Computed values

- cubic Na₃SbO₃ (I4̄3m): PBE0@PBE computed largest gap near EF 4.803 eV, computed E_LUMO − E_HOMO 4.803 eV